Computed values

Q: What does PBEsol on rescaled r²SCAN geometries give for Br trapped at a vacancy of N in AlTiN₂ (I4₁/amd) (remark: not checked against measurements; the small cell strains the interstitial, raising its energy)?
A: The log10 of the vacancies per host atom needed to trap half of the Br (100 °C) is -79.1, the log10 of the vacancies per host atom needed to trap half of the Br (400 °C) is -43.7 and the log10 of the vacancies per host atom needed to trap half of the Br (800 °C) is -27.3.

Task: estimate the RPBE on rescaled r²SCAN geometries result for Br trapped at a vacancy of Al in AlNi₃ (Pm3̄m) (remark: not checked against measurements; run without spin, though r2SCAN would give the crystal moments; the small cell strains the interstitial, raising its energy).
Answer: log10 of the vacancies per host atom needed to trap half of the Br (100 °C) -66.0, log10 of the vacancies per host atom needed to trap half of the Br (400 °C) -37.2 and log10 of the vacancies per host atom needed to trap half of the Br (800 °C) -23.8